First-principles data

a-InGaZnO4 (cooling rate 270 K/ps), O atom (bonded to 1 In, 1 Ga and 2 Zn; 2.39 Å from the defect) at interstitial H (charge -1; as H on metal; nearest metals Ga at 1.6 Å, Ga at 2.2 Å, In at 2.2 Å, Ga at 2.8 Å and Zn at 3.0 Å); LAK on r2SCAN geometries (remark: such values missed their lab check; a learned potential made the glass; usually not the lowest form at this charge); quadrupole coupling C_Q of ¹⁷O: -2.16 MHz